Computed values

Within rev-vdW-DF2, adsorbed cyclo-CH<sub>2</sub>CH<sub>2</sub>CH<sub>2</sub>CHCH on the (100) surface of rhodium (remark: this method missed its lab check) is found to have a binding energy to the surface (negative if bound) of -1.59 eV and a ΔE<sub>form</sub> (ref. CH<sub>4</sub>(g) and H<sub>2</sub>(g)) of 3.22 eV.
Within rev-vdW-DF2, C<sub>6</sub>H<sub>6</sub>-precovered Mo(110) (1.7 C<sub>6</sub>H<sub>6</sub> per nm²) with adsorbed CH<sub>3</sub>CH<sub>2</sub>I (1.75 nm² of surface per periodic cell) (remark: this method missed its lab check on clean surfaces) is found to have a binding energy to the surface (negative if bound) of -1.30 eV.
AlHI<sub>2</sub> on the Al-terminated (100) surface of NiAl was studied in RPBE//rev-vdW-DF2 (remark: the same calculation in rev-vdW-DF2 missed its lab check), where its binding energy to the surface (negative if bound) equals -1.97 eV and its formation energy w.r.t. Al(s) + HI(g) + H<sub>2</sub>(g) equals -3.42 eV.
Within RPBE//rev-vdW-DF2, SiH<sub>3</sub>N(CH<sub>3</sub>)<sub>2</sub> on Ni/Si-terminated NiSi(111) in the presence of preadsorbed PF<sub>3</sub> (2.6 × 10¹⁴ cm⁻²) (1.16 nm² of surface per periodic cell) (remark: the same calculation in rev-vdW-DF2 missed its lab check on clean surfaces; the layer rearranges into a higher form than its reference, and a lower one may exist; an adsorbed state may be short-lived) is found to have a binding energy to the surface (negative if bound) of 0.41 eV.